[r2SCAN + T-matrix and Boltzmann transport] 4H-silicon carbide, O_i, 4H structure, charge state -2, orientationally averaged, electron-phonon scattering not included (remark: this method missed its lab check on dopants that give free carriers; the defect's scattering is probably a little low): lattice thermal conductivity at 300 K (1e17 defects/cm³) = 428 W/(m K), lattice thermal conductivity at 300 K (1e18 defects/cm³) = 425 W/(m K), lattice thermal conductivity at 300 K (1e19 defects/cm³) = 394 W/(m K), lattice thermal conductivity at 300 K (1e20 defects/cm³) = 267 W/(m K), lattice thermal conductivity at 300 K (1e21 defects/cm³) = 114 W/(m K)